Simulation summary

Si(111), with one H on each top Si atom, after adsorbing 10.4 H per nm², 1.15 nm² cell / rev-vdW-DF2//r²SCAN+rVV10 (remark: a rebuilt layer, which a real surface needn't reach; r2SCAN+rVV10 missed its lab check on level shifts) / shift of the vacuum level from the unmodified surface (against the potential deep in the slab): -0.05 eV
CaSi2 (R-3m), 0.2 at.% excess Si / r²SCAN + dilute-defect thermodynamics (remark: this method missed its lab check on diffusion in compounds; a lower path may exist; may not be converged with the cell's size) / effective activation energy at 300 °C of diffusion by the Ca antisite-vacancy pair, formation plus migration (along c): 9.32 eV
decomposition of surface-bound SiCl4 to surface-bound SiCl3 and chlorine adatom on Rh(211) / RPBE//rev-vdW-DF2 (remark: not checked against measurements) / reaction energy (each species adsorbed separately): -1.56 eV
amorphous In2O3, O atom (bonded to 4 In at 2.12 to 2.25 Å), defect-free, quenched sample 1 / r²SCAN with semicore states (remark: such values missed their lab check; a learned potential made the glass) / quadrupole coupling C_Q of ¹⁷O: -2.44 MHz
isolated neutral Ti–Cs diatomic system, vs. Ecm, classical scattering on the repulsive part of V(r), lowest state found / scalar-relativistic ωB97M-V (remark: not checked against measurements) / momentum-transfer cross section (at 100 eV): 4.92 Å² / momentum-transfer cross section (at 300 eV): 2.96 Å² / momentum-transfer cross section (at 1000 eV): 1.50 Å² / momentum-transfer cross section (at 3000 eV): 0.765 Å²
Rh2As (Fm-3m) / DFT (PBEsol) (remark: not checked against measurements) / ballistic conductance per area (across the (001) plane): 0.753 ×10¹⁵ S/m² / ballistic conductance per area (across the (110) plane): 0.719 ×10¹⁵ S/m² / ballistic conductance per area (across the (111) plane): 0.731 ×10¹⁵ S/m² / ballistic conductance per area (mean over all planes): 0.732 ×10¹⁵ S/m²
reaction SiH2N(C(CH3)(NCH(CH3)2))(CH(CH3)2)* → SiHN(C(CH3)(NCH(CH3)2))(CH(CH3)2)* + H* on Ni/Si-terminated NiSi(010) (axes b < a < c) / rev-vdW-DF2 (remark: not checked against measurements) / reaction energy (each species adsorbed separately): -0.05 eV
clean m-HfO2(-111), Hf atom (bonded to 4 N, and to 2 O of the surface) of intact adsorbed Hf(NEtMe)4, coverage 0.76 × 10¹⁴ cm⁻² / HSE06 ΔSCF on r²SCAN+rVV10 geometries (remark: its lab check passed, but had no case like this; its calibration, in a metal, may not carry over; less sure for a transition metal in a compound) / core-level Hf 4f7/2 binding energy (from the vacuum level of the adsorbate-free surface, calibrated to one measured line): 20.63 eV
a-SiO2 slab with 4.1 surface OH per nm², tetrakis(dimethylamido)hafnium adsorbed on a full inhibitor layer of HCOOH (bound by HCOOH + OH* → CHO2* + H2O; 4.1 per nm²), less one molecule per cell,, 1.45 nm² supercell, gas pressure 10 Pa / transition-state theory on rev-vdW-DF2//r²SCAN+rVV10 (remark: not checked against measurements; one patch of a glass that a learned potential made; the slab has a lower form; with estimated vibrations) / log10 of the equilibrium fractional coverage by the intact molecule, ignoring reactions (250 °C): -11.2
a free-standing (010) film of 6 cation layers cut from monoclinic (P21/c) Hf0.5Zr0.5O2, Hf and Zr in alternate planes, with 1 HF taken up on each face per 27 Å² cell / r²SCAN+rVV10 (remark: not checked against measurements) / mean bond length in cation layer 1 (counted from the surface, mean of both faces): 2.109 Å / mean bond length in cation layer 2 (counted from the surface, mean of both faces): 2.132 Å / mean bond length in cation layer 3 (counted from the surface, mean of both faces): 2.135 Å
aqueous cleavage of the Zn-O bond of Zn(OH)(H2O)2-OIn(OH)2(H2O) (a cluster model of an oxide of In, Ga, Zn or Sn, such as IGZO or ITO) by HF with H3O⁺, explicit solvation by 3 extra waters, 1 molar etchant in preassociated form, bond from metal to entering group formed first / r²SCAN-D4/SMD//B3LYP-D4 (remark: this method missed its lab check; includes the metal's uptake of water; the metal may hold too few waters; forms with a further bridge, which can be much lower, were left out) / Gibbs energy of the reactant complex relative to the separated reactants (25 °C): -92.9 kJ/mol / Gibbs energy of the first transition state relative to the separated reactants (Zn-F forms, 25 °C): -75.5 kJ/mol / Gibbs energy of the intermediate relative to the separated reactants (with the bond whole and a new group other than water on the metal, 25 °C): -103.0 kJ/mol / Gibbs energy of the second transition state relative to the separated reactants (Zn-O breaks, 25 °C): -59.5 kJ/mol / Gibbs energy of the product complex relative to the separated reactants (25 °C): -72.8 kJ/mol
non-crystalline InGaZnO4, O atom (bonded to 2 In and 1 Zn at 1.92 to 2.11 Å), quenched structure 1, no defects / HSE06 on r²SCAN geometries (remark: such values missed their lab check; a learned potential made the glass) / quadrupole coupling C_Q of ¹⁷O: 3.56 MHz